Computed values

Formula	Symmetry	Functional	Elastic constant C44 [GPa]	Poisson's ratio (Hill average)
hexagonal NiAgPd3Al	P-6m2, No. 187	EAM (force field)	4.40	0.440